Calculated properties

r2SCAN+rVV10 run on SnTe(100) covered by Ti3Al(10-10) (remark: this method failed a lab check: work of separation) finished: work of interfacial separation = 2.24 J m-2
r2SCAN run on Ti2N on SiGe(001) finished: specific interface energy γi = 1.15 J m-2
r2SCAN+rVV10 run on NiSi(111) covered by Mo2N(001) finished: work of interfacial separation = 3.38 J m-2, shortest nearest-neighbor distance across the interface = 1.85 Å, work function difference (film minus the substrate) = -0.93 eV
r2SCAN with HSE06 band edges run on Mo2N on β-Ga2O3(001) (remark: this method failed its lab check) finished: electron Schottky barrier = 0.26 eV, hole Schottky barrier = 3.92 eV
r2SCAN+rVV10 run on ZnSe2(100) covered by CuPN2(101) finished: work of interfacial separation = 1.33 J m-2, shortest nearest-neighbor distance across the interface = 1.92 Å, interfacial dipole energy = -0.05 eV
r2SCAN run on crystalline TaVC2 on amorphous HfO2 with 4.5 O/nm² between them (remark: a learned potential made the glass; this method failed its lab check) finished: metal gate effective work function = 4.088 eV
r2SCAN+rVV10 run on Ca3BN3(110) covered by Zn2PN3(100) finished: work of interfacial separation = 1.61 J m-2, shortest nearest-neighbor distance across the interface = 2.04 Å, interfacial dipole energy = 1.99 eV
r2SCAN+rVV10 run on Sn(100) on LaGaO3(100) (orthorhombic perovskite structure) (remark: this method failed a lab check: a work of adhesion's change between two substrates) finished: work of separation (WoS) = 0.89 J m-2, Wad (capped at 2γ_metal) = 0.89 J m-2